Computed values

1. ordered Mg₀.₅Zn₀.₅Se (I4̄2d), Ag substitutional on Mg, 1 of 8 replaced: DFT (r2SCAN) substitution energy 3.43 eV
2. Ni₂TiSi₆ (P3̄m1), Hf substitutional on Ti, 1 of 4 replaced: DFT-LDA (remark: doubtful: it includes the strain energy of another functional's geometry) substitution energy 0.10 eV
3. BiPbO₂F (P2₁/m), In substitutional on Pb, 1 of 6 replaced: DFT (r2SCAN) (remark: doubtful: it includes the strain energy of another functional's geometry) substitution energy 0.53 eV
4. GaIr₂Mn₂Ti₂Si (P4̄m2), Sn substitutional on Si, 1 of 4 replaced: PET-OMat-S (machine-learned potential) substitution energy 1.57 eV
5. Ta5Si3 (Fmmm), Mn substituting for Si (10-fold site), 1 in 12: GAM (remark: doubtful: it includes the strain energy of another functional's geometry) substitution energy 2.93 eV
6. Cd₄MgS₂Se₃ (Cm), Cl substitutional on S (next to 4 Cd), 1 of 6 replaced: hybrid DFT (HSE06) (remark: doubtful) substitution energy 0.84 eV
7. TiS₂ (I4₁/amd), Se substitutional on S, 1 of 32 replaced: DFT (PBEsol) substitution energy 0.35 eV
8. CoV₃ (Pm3̄n), Bi substitutional on vanadium, 1 of 24 replaced: MACE-MPA-0 (machine-learned potential) substitution energy 1.58 eV
9. hexagonal WC (P6̄m2), Se substitutional on C, 1 of 18 replaced: DFT (PBEsol) substitution energy 3.24 eV
10. ordered Mg₀.₅Zn₀.₅S (Pna2₁), Se substitutional on S (site 2 of 2), 1 of 16 replaced: hybrid DFT (HSE06) (remark: doubtful: it includes the strain energy of another functional's geometry) substitution energy 0.25 eV
11. TaZrHf₂Si₂ (Fmm2), Nb substitutional on Hf, 1 of 12 replaced: hybrid DFT (HSE06) substitution energy 0.28 eV
12. chalcopyrite CdGeAs₂ (I4̄2d), Au substitutional on Ge, 1 of 8 replaced: DFT (r2SCAN) substitution energy 1.66 eV
13. Ga₆ScMg (P4/mmm), Pb substitutional on Ga (site 1 of 2), 1 of 24 replaced: hybrid DFT (HSE06) (remark: doubtful: it includes the strain energy of another functional's geometry) substitution energy 0.70 eV
14. Sb2Te3 (Fdd2), Pb substituting for Sb, 1 in 12: r2SCAN-L (remark: doubtful: it includes the strain energy of another functional's geometry) substitution energy -0.68 eV
15. Cu₂MgSiS₂Se₂ (Fmm2), Sb substitutional on Si, 1 of 4 replaced: PET-OMAD-S (machine-learned potential) substitution energy 2.00 eV
16. HfZrSe2Te2 (P3m1), In substituting for Zr (site 1 of 2), 1 in 6: optB88-vdW (remark: doubtful: it includes the strain energy of another functional's geometry) substitution energy 3.04 eV
17. Nb₃CN₂ (P2₁), H substitutional on N (site 1 of 2), 1 of 8 replaced: DFT (r2SCAN) substitution energy 2.60 eV
18. Hg₃AsS₄Br (P6₃mc), Tl substitutional on Hg, 1 of 12 replaced: MACE-MPA-0 (machine-learned potential) substitution energy 0.08 eV
19. Ga₄InNAs₄ (R3m), Cd substitutional on Ga (site 1 of 4), 1 of 16 replaced: AM05 (remark: doubtful: it includes the strain energy of another functional's geometry) substitution energy 1.27 eV
20. NbMo₂VSe₈ (P6̄m2), P substitutional on Se (site 4 of 4), 1 of 24 replaced: MACE-MPA-0 (machine-learned potential) (remark: doubtful: it includes the strain energy of another functional's geometry) substitution energy 1.34 eV
21. MnSb₂Te₄ (P1̄), Cr substitutional on Mn (site 2 of 2), 1 of 4 replaced: MACE-MPA-0 (machine-learned potential) (remark: not the ground state) substitution energy 0.13 eV
22. Ag2Sn (C2/m), As substituting for Sn, 1 in 12: r2SCAN+D3(BJ)-ATM substitution energy 0.16 eV
23. sodalite-type Al₆Ca₄O₁₃, Y substitutional on Ca, 1 of 8 replaced: DFT (r2SCAN) substitution energy 0.88 eV
24. Ba₃SiO₅ (I4/mcm), Ni substitutional on Si, 1 of 4 replaced: hybrid DFT (HSE06) substitution energy 8.43 eV
25. Ti₅P₃ (P6₃/mcm), vanadium substitutional on Ti (5-fold site), 1 of 20 replaced: DFT (r2SCAN) substitution energy 0.81 eV
26. CoIr₇ (Fm3̄m), Rh substitutional on Co, 1 of 4 replaced: DFT (r2SCAN) (remark: doubtful) substitution energy 0.18 eV
27. 3R-CuYO₂, In substitutional on Cu, 1 of 13 replaced: DFT (PBEsol) substitution energy 0.40 eV
28. ZnCu₂RuY₄ (R3̄m), Cd substitutional on Cu, 1 of 8 replaced: optB88-vdW (remark: doubtful: it includes the strain energy of another functional's geometry) substitution energy 0.03 eV
29. Hg₆CdSeTe₆ (Imm2), Ga substitutional on Hg (site 1 of 3), 1 of 12 replaced: hybrid DFT (HSE06) (remark: doubtful: it includes the strain energy of another functional's geometry) substitution energy 0.27 eV
30. In3AlAs4 (Pm), Zn substituting for Al (site 1 of 2), 1 in 4: hybrid DFT (HSE06) (remark: doubtful: it includes the strain energy of another functional's geometry) substitution energy 1.35 eV
31. Ca3IrNi6B2 (C2/m), C substituting for B, 1 in 6: PET-MAD-S 1.6 (machine-learned potential) substitution energy 0.80 eV
32. LiLa2FeO6 (R-3), Ge substituting for Fe, 1 in 4: r2SCAN+rVV10 (remark: not the ground state) substitution energy 0.32 eV